Calculated properties

formula; space group; system; theory; substitution energy E_sub [eV]
MgCdTe2; #156; Bi atom occupying a Te lattice site (next to 3 Cd and 1 Mg), 1/18 substitution; r2SCAN meta-GGA; 2.31
GeSi5N8; #82; B atom occupying a Si lattice site (site 2 of 2), 1/20 substitution; MACE-MPA-0 (machine-learned potential); 2.44